{"compound": "Ag7Sb", "space_group": "No. 225", "method": "r2SCAN meta-GGA", "Ag 4d orbital occupancy per atom": 9.9, "occupied Ag 4d band centre relative to EF [eV]": -4.94, "Sb 5s orbital occupancy per atom": 1.8, "occupied Sb 5s band centre relative to EF [eV]": -9.65, "Sb 5p orbital occupancy per atom": 3.8, "occupied Sb 5p band centre relative to EF [eV]": -3.98}
{"compound": "C15H18O4S", "space_group": "P-1", "method": "r²SCAN+rVV10", "S 3p orbital occupancy per atom": 1.8, "centre of gravity of the occupied S 3p states with respect to the top of the valence band [eV]": -6.63}
{"compound": "PbSnCl4", "space_group": "No. 14", "method": "r²SCAN+rVV10", "Cl 3p orbital occupancy per atom": 5.5, "centre of gravity of the occupied Cl 3p states with respect to the top of the valence band [eV]": -2.82}
{"compound": "Sm3Sb5O12", "space_group": "No. 217", "method": "r2SCAN meta-GGA", "Sm 5d orbital occupancy per atom": 1.2, "centre of gravity of the occupied Sm 5d states with respect to the top of the valence band [eV]": -3.23, "Sb 5s orbital occupancy per atom": 1.5, "centre of gravity of the occupied Sb 5s states with respect to the top of the valence band [eV]": -5.98, "Sb 5p orbital occupancy per atom": 1.6, "centre of gravity of the occupied Sb 5p states with respect to the top of the valence band [eV]": -3.26}
{"compound": "Sc2Ti3Sn4", "space_group": "P21/c", "method": "r2SCAN meta-GGA", "Sn 5p orbital occupancy per atom": 3.2, "occupied Sn 5p band centre relative to EF [eV]": -2.70}
{"compound": "Cs3K2CuSb2", "space_group": "R-3m", "method": "r²SCAN+rVV10", "Cs 5p orbital occupancy per atom": 6.0, "centre of gravity of the occupied Cs 5p states with respect to the top of the valence band [eV]": -9.93, "K 3p orbital occupancy per atom": 6.0, "centre of gravity of the occupied K 3p states with respect to the top of the valence band [eV]": -14.94, "Cu 3d orbital occupancy per atom": 9.9, "centre of gravity of the occupied Cu 3d states with respect to the top of the valence band [eV]": -1.85}
{"compound": "Cs4UNp3Se8", "space_group": "R-3m", "method": "r²SCAN+rVV10", "Np 5f orbital occupancy per atom": 4.2, "occupied Np 5f band centre relative to EF [eV]": -1.24, "Se 4p orbital occupancy per atom": 4.7, "occupied Se 4p band centre relative to EF [eV]": -3.42}
{"compound": "CdTcO4I", "space_group": "No. 12", "method": "r2SCAN meta-GGA", "Cd 4d orbital occupancy per atom": 9.9, "centre of gravity of the occupied Cd 4d states with respect to the top of the valence band [eV]": -7.77, "Tc 4d orbital occupancy per atom": 4.2, "centre of gravity of the occupied Tc 4d states with respect to the top of the valence band [eV]": -6.27, "O 2p orbital occupancy per atom": 4.7, "centre of gravity of the occupied O 2p states with respect to the top of the valence band [eV]": -4.03}